Simulation summary

amorphous HfO2 with 6.7 OH per nm², reaction Hf(NEtMe)4 → HfC12H32N4(H)* (in which the surface's O-H bond parts, with what it took from the surface in brackets; Hf(NEtMe)4 = tetrakis(ethylmethylamido)hafnium) at a full inhibitor layer of trimethoxy(propyl)silane (bound by Si(nPr)(OMe)3 + H* → SiC5H13O2* + CH4O; 2.5 per nm²), 1.19 nm² cell, gas at 10 Pa
functional: transition-state theory on rev-vdW-DF2//r²SCAN+rVV10
remark: not checked against measurements; an unconfirmed saddle; one patch of a glass that a learned potential made; with estimated vibrations
Arrhenius activation energy of the reaction from the adsorbed state at 250 °C: 2.15 eV
log k (base 10, k in s⁻¹) for the surface reaction from the adsorbed state at 250 °C: -11.3
log10 of the site-normalized forward reaction rate in s⁻¹ at 250 °C, treating the reaction as irreversible: -22.2

bare W(110), reaction Zr(NMe2)4 → C8H23N4Zr* + H* (by C-H scission; Zr(NMe2)4 = tetrakis(dimethylamido)zirconium) at a full inhibitor layer of aniline (bound by aniline → C6H6N* + ½ H2; 2.0 per nm²), less one molecule per cell,, 1.48 nm² cell, gas at 10 Pa
functional: transition-state theory on rev-vdW-DF2//r²SCAN+rVV10
remark: not checked against measurements; from a constrained structure, not a true saddle; with estimated vibrations
Arrhenius activation energy of the reaction from the adsorbed state at 250 °C: 0.22 eV
log k (base 10, k in s⁻¹) for the surface reaction from the adsorbed state at 250 °C: 11.0
lg(k_rev/s⁻¹), T = 250 °C: -0.9
log10 γ (γ = reaction probability per collision) at 250 °C: 0.0

methylated amorphous SiO2 (a model of SiOCH), with 2.8 Si-CH3 and 1.4 OH per nm², reaction Ru(chd)(CO)3 → Ru(chd)(CO)2* + CO (Ru(chd)(CO)3 = tricarbonyl(1,3-cyclohexadiene)ruthenium) at a full inhibitor layer of acetic acid (bound by AcOH + OH* → C2H3O2* + H2O; 0.7 per nm²), 1.45 nm² cell, gas at 10 Pa
functional: transition-state theory on rev-vdW-DF2//r²SCAN+rVV10
remark: not checked against measurements; an unconfirmed saddle; one patch of a glass that a learned potential made; the slab may have a lower form; with estimated vibrations
Arrhenius activation energy of the reaction from the adsorbed state at 250 °C: 1.50 eV
log k (base 10, k in s⁻¹) for the surface reaction from the adsorbed state at 250 °C: -0.8
lg(k_rev/s⁻¹), T = 250 °C: 11.7
log10 γ (γ = reaction probability per collision) at 250 °C: -15.1

non-crystalline Si3N4 with 4.3 surface NH2 and 4.3 surface NH per square nanometer, reaction N-H* + MoCl5 → N-MoCl4* + HCl at a full inhibitor layer of pinacolborane (bound by HBpin + H* → BC6H12O2* + H2; 1.7 per nm²), surface cell area 1.16 nm², p = 10 Pa
functional: transition-state theory on optB88-vdW//r²SCAN+rVV10
remark: not checked against measurements; its edge-sharing tetrahedra may be unusually reactive; one patch of a glass that a learned potential made; the slab has a lower form; with estimated vibrations
Arrhenius activation energy of the reaction from the adsorbed state at 400 °C: 0.87 eV
log k (base 10, k in s⁻¹) for the surface reaction from the adsorbed state at 400 °C: 5.1
log10 γ (γ = reaction probability per collision) at 400 °C: -4.3

bare Cu(111), reaction [C8H17S]* + Ru(tmm)(CO)3 → [C8H17S]Ru(tmm)(CO)2* + CO (Ru(tmm)(CO)3 = tricarbonyl(trimethylenemethane)ruthenium) at a full inhibitor layer of 1-octanethiol (bound by OctSH → C8H17S* + ½ H2; 6.1 per nm²), less one molecule per cell,, 1.48 nm² cell, gas at 10 Pa
functional: transition-state theory on r²SCAN+rVV10
remark: not checked against measurements; a structure isn't fully relaxed; from a constrained structure, not a true saddle; other bonds change too; with estimated vibrations
Arrhenius activation energy of the reaction from the adsorbed state at 250 °C: 3.16 eV
log10 of the attempt frequency for reaction from the adsorbed state in s⁻¹ at 250 °C: 13.0
log k (base 10, k in s⁻¹) for the surface reaction from the adsorbed state at 250 °C: -17.4
log10 γ (γ = reaction probability per collision) at 250 °C: -30.4

clean TiN(100), reaction MoO2Cl2 → MoO2Cl* + Cl* at a full inhibitor layer of ethanethiol (bound by EtSH → C2H5S* + ½ H2; 5.0 per nm²), less one molecule per cell,, surface cell area 1.78 nm², p = 10 Pa
functional: transition-state theory on r²SCAN+rVV10
remark: not checked against measurements; from a constrained structure, not a true saddle; its electronic state is in doubt; the inhibitors move aside, over an unknown barrier; with estimated vibrations
Arrhenius activation energy of the reaction from the adsorbed state at 400 °C: 0.86 eV
log10 of the attempt frequency for reaction from the adsorbed state in s⁻¹ at 400 °C: 13.2
log k (base 10, k in s⁻¹) for the surface reaction from the adsorbed state at 400 °C: 6.8
log10 of the site-normalized forward reaction rate in s⁻¹ at 400 °C, treating the reaction as irreversible: 4.2

bare molybdenum(110), reaction MoO2Cl2 → MoOCl2* + O* at a full inhibitor layer of pyrrole (bound by pyrrole → C4H4N* + ½ H2; 4.6 per nm²), surface cell area 1.54 nm², p = 10 Pa
functional: transition-state theory on rev-vdW-DF2//r²SCAN+rVV10
remark: not checked against measurements; from a constrained structure, not a true saddle; the adsorbed precursor is ionized, so this holds only at about one per cell; the inhibitors move aside, over an unknown barrier; the top may be a constrained point on the way into the layer; with estimated vibrations
Arrhenius activation energy of the reaction from the adsorbed state at 400 °C: 0.41 eV
log k (base 10, k in s⁻¹) for the surface reaction from the adsorbed state at 400 °C: 8.7
log10 of the site-normalized forward reaction rate in s⁻¹ at 400 °C, treating the reaction as irreversible: 0.5

a-Ta2O5 (4.7 OH/nm²), reaction O-H* + Ru(tmm)(CO)3 → O-Ru(CO)3(tmm·H)* (Ru(tmm)(CO)3 = tricarbonyl(trimethylenemethane)ruthenium) at a full inhibitor layer of ethanol (bound by EtOH + OH* → C2H5O* + H2O; 4.7 per nm²), less one molecule per cell,, surface cell area 1.27 nm², p = 10 Pa
functional: transition-state theory on r²SCAN+rVV10
remark: not checked against measurements; one patch of a glass that a learned potential made; the slab has a lower form; with estimated vibrations
Arrhenius activation energy of the reaction from the adsorbed state at 250 °C: 1.11 eV
log10 of the attempt frequency for reaction from the adsorbed state in s⁻¹ at 250 °C: 12.2
log k (base 10, k in s⁻¹) for the surface reaction from the adsorbed state at 250 °C: 1.6
lg(k_rev/s⁻¹), T = 250 °C: 0.3
log10 of the site-normalized forward reaction rate in s⁻¹ at 250 °C, treating the reaction as irreversible: -6.6

a-TiO2 (4.1 OH/nm²), reaction OH* + AcOH → OAc* + H2O (AcOH = acetic acid), surface cell area 1.46 nm², p = 10 Pa
functional: transition-state theory on rev-vdW-DF2//r²SCAN+rVV10
remark: this method missed its lab check on sticking probabilities; one patch of a glass that a learned potential made
Arrhenius activation energy of the reaction from the adsorbed state at 250 °C: 0.16 eV
log k (base 10, k in s⁻¹) for the surface reaction from the adsorbed state at 250 °C: 11.2
lg(k_rev/s⁻¹), T = 250 °C: 12.9
log10 γ (γ = reaction probability per collision) at 250 °C: 0.0

bare ruthenium(0001), reaction [C5H6O2]H* + Hf(NEtMe)4 → [C5H6O2]Hf(NEtMe)3* + HNEtMe (Hf(NEtMe)4 = tetrakis(ethylmethylamido)hafnium) at a full inhibitor layer of acetylacetone (enol) (bound by Hacac → C5H7O2* + ½ H2; 2.5 per nm²), surface cell area 1.57 nm², p = 10 Pa
functional: transition-state theory on optB88-vdW//r²SCAN+rVV10
remark: not checked against measurements; the top may be a constrained point on the way into the layer; with estimated vibrations
Arrhenius activation energy of the reaction from the adsorbed state at 250 °C: 0.52 eV
log k (base 10, k in s⁻¹) for the surface reaction from the adsorbed state at 250 °C: 4.7
lg(k_rev/s⁻¹), T = 250 °C: 2.8
log10 γ (γ = reaction probability per collision) at 250 °C: -3.2

amorphous Al2O3 with 7.2 OH per nm², reaction [CH3O3S]* + Mo(CO)6 → [CH3O3S]Mo(CO)5* + CO at a full inhibitor layer of methanesulfonic acid (bound by MeSO3H + OH* → CH3SO3* + H2O; 3.6 per nm²), 1.11 nm² cell, gas at 10 Pa
functional: transition-state theory on r²SCAN+rVV10
remark: not checked against measurements; one patch of a glass that a learned potential made; the slab has a lower form; with estimated vibrations
Arrhenius activation energy of the reaction from the adsorbed state at 250 °C: 1.43 eV
log10 of the attempt frequency for reaction from the adsorbed state in s⁻¹ at 250 °C: 13.5
log k (base 10, k in s⁻¹) for the surface reaction from the adsorbed state at 250 °C: -0.2
lg(k_rev/s⁻¹), T = 250 °C: 8.0
Arrhenius activation energy for product desorption into the gas phase at 250 °C: 0.16 eV
log10 of the pre-exponential factor for product desorption in s⁻¹ at 250 °C: 14.5